Simulation summary

Task: estimate the r2SCAN result for an In atom (bonded to 4 O; 3.32 Å from the defect) at interstitial H (charge -1; as a hydroxyl; nearest metals In at 2.5 Å, Zn at 2.6 Å, In at 2.8 Å, Zn at 2.8 Å and Zn at 2.8 Å) in low-density amorphous InGaZnO4 (4.75 g/cm³) (remark: not checked against measurements; a learned potential made the glass; metals trap two of the electrons, and in HSE06 such forms are almost never as stable as charge +1; includes a lasting rearrangement of the glass; without the cell's charged background, about 0.2 eV higher per unit of positive charge; with the core hole its sign may differ).
Answer: initial-state ΔBE(In 1s) vs. the In mean in the defect-free film 0.42 eV and defect-induced initial-state shift in the In 1s binding energy of the same atom -0.02 eV

Task: estimate the r2SCAN result for an In atom (neighbours O at 2.11, 2.14, 2.14, 2.23 and 2.25 Å; nearest metal In at 2.96 Å; 3.76 Å from the defect) at an O vacancy (charge +2; the missing O was bonded to 4 In and 1 Ga; nearest metals Ga at 2.2 Å, In at 2.2 Å, In at 2.4 Å, In at 2.5 Å and In at 2.6 Å) in amorphous oxide of In and Ga in the atomic ratio 3:1 (remark: not checked against measurements; a learned potential made the glass; includes a lasting rearrangement of the glass; without the cell's charged background, about 0.2 eV higher per unit of positive charge; with the core hole its sign may differ).
Answer: initial-state ΔBE(In 1s) vs. the In mean in the defect-free film 0.57 eV and defect-induced initial-state shift in the In 1s binding energy of the same atom 0.60 eV

Q: What does r2SCAN give for an In atom (bonded to 5 O and 1 H; to 5 O without the defect; 2.02 Å from the defect) at interstitial H (charge -1; as H on metal; nearest metals In at 2.0 Å, In at 2.0 Å, In at 2.7 Å, In at 3.1 Å and In at 3.2 Å) in amorphous oxide of In and Zn in the atomic ratio 5:1 (remark: not checked against measurements; a learned potential made the glass; usually not the lowest form at this charge; includes a lasting rearrangement of the glass; without the cell's charged background, about 0.2 eV higher per unit of positive charge; with the core hole its sign may differ)?
A: The initial-state ΔBE(In 1s) vs. the In mean in the defect-free film is 0.11 eV and the defect-induced initial-state shift in the In 1s binding energy of the same atom is 0.35 eV.

Task: estimate the r2SCAN result for an In atom (bonded to 5 O; to 6 O without the defect; 2.32 Å from the defect) at an O vacancy holding one H (charge +1; as H on metal; the missing O was bonded to 1 In and 3 Zn; nearest metals Zn at 1.9 Å, Zn at 2.0 Å, In at 2.3 Å, Zn at 2.4 Å and Zn at 3.1 Å) in amorphous oxide of In and Zn in the atomic ratio 1:3 (remark: not checked against measurements; a learned potential made the glass; without the cell's charged background, about 0.2 eV higher per unit of positive charge; with the core hole its sign may differ).
Answer: initial-state ΔBE(In 1s) vs. the In mean in the defect-free film 0.26 eV and defect-induced initial-state shift in the In 1s binding energy of the same atom 0.37 eV

Task: estimate the r2SCAN result for an In atom (with a share of the trapped electrons; neighbours O at 2.17, 2.21 and 2.27 Å; nearest metal In at 2.89 Å; 3.73 Å from the defect) at interstitial H (charge -1; as a hydroxyl; nearest metals Zn at 2.4 Å, Zn at 2.4 Å, Ga at 2.5 Å, Zn at 2.6 Å and Ga at 2.8 Å) in amorphous indium gallium zinc oxide with an atomic ratio of In:Ga:Zn = 4:2:3 (remark: not checked against measurements; a learned potential made the glass; it may ionize in a larger cell; metals trap two of the electrons, and in HSE06 such forms are almost never as stable as charge +1; without the cell's charged background, about 0.2 eV higher per unit of positive charge; with the core hole its sign may differ).
Answer: initial-state ΔBE(In 1s) vs. the In mean in the defect-free film 0.56 eV and defect-induced initial-state shift in the In 1s binding energy of the same atom 0.01 eV

Task: estimate the r2SCAN result for an In atom (with a share of the trapped electrons; neighbours O at 2.09, 2.16, 2.29 and 2.58 Å; nearest metal In at 2.76 Å; 2.74 Å from the defect) at an O vacancy holding one H (charge -1; as H on metal; the missing O was bonded to 1 In and 2 Zn; nearest metals Zn at 1.9 Å, Zn at 2.2 Å, In at 2.4 Å, In at 2.8 Å and Zn at 3.1 Å) in amorphous In-Ga-Zn oxide (In:Ga:Zn = 2:1:3) (remark: not checked against measurements; a learned potential made the glass; it may ionize in a larger cell; metals trap two of the electrons, and in HSE06 such forms are almost never as stable as charge +1; without the cell's charged background, about 0.2 eV higher per unit of positive charge; with the core hole its sign may differ).
Answer: initial-state ΔBE(In 1s) vs. the In mean in the defect-free film 0.25 eV and defect-induced initial-state shift in the In 1s binding energy of the same atom 0.16 eV

Q: What does r2SCAN give for an In atom (bonded to 4 O and 1 H; to 5 O without the defect; 1.93 Å from the defect) at an O vacancy holding two H (charge +2; as one H on metal and a hydroxyl; the missing O was bonded to 1 In and 3 Zn; nearest metals In at 2.0 Å, Zn at 2.1 Å, Zn at 2.3 Å, Zn at 2.8 Å and Zn at 3.1 Å) in amorphous In-Ga-Zn oxide (In:Ga:Zn = 3:1:1) (remark: not checked against measurements; a learned potential made the glass; without the cell's charged background, about 0.2 eV higher per unit of positive charge; with the core hole its sign may differ)?
A: The initial-state ΔBE(In 1s) vs. the In mean in the defect-free film is 0.91 eV and the defect-induced initial-state shift in the In 1s binding energy of the same atom is 0.47 eV.

Task: estimate the r2SCAN result for an In atom (bonded to 5 O; 3.10 Å from the defect) at interstitial H (charge -1; as H on metal; nearest metals Zn at 1.8 Å, In at 1.9 Å, Zn at 2.0 Å, Zn at 3.0 Å and In at 3.1 Å) in amorphous In-Zn oxide (In:Zn = 1:1) (remark: not checked against measurements; a learned potential made the glass; it may ionize in a larger cell; usually not the lowest form at this charge; without the cell's charged background, about 0.2 eV higher per unit of positive charge; with the core hole its sign may differ).
Answer: initial-state ΔBE(In 1s) vs. the In mean in the defect-free film 0.39 eV and defect-induced initial-state shift in the In 1s binding energy of the same atom 0.08 eV

Q: What does r2SCAN give for an In atom (bonded to 5 O; 3.44 Å from the defect) at an O vacancy holding one H (charge -1; as H on metal; the missing O was bonded to 2 In and 1 Ga; nearest metals In at 1.7 Å, In at 1.8 Å, In at 2.1 Å, In at 3.0 Å and In at 3.6 Å) in amorphous indium gallium zinc oxide with an atomic ratio of In:Ga:Zn = 4:1:1 (remark: not checked against measurements; a learned potential made the glass; it may ionize in a larger cell; metals trap two of the electrons, and in HSE06 such forms are almost never as stable as charge +1; without the cell's charged background, about 0.2 eV higher per unit of positive charge; with the core hole its sign may differ)?
A: The initial-state ΔBE(In 1s) vs. the In mean in the defect-free film is -0.02 eV and the defect-induced initial-state shift in the In 1s binding energy of the same atom is -0.15 eV.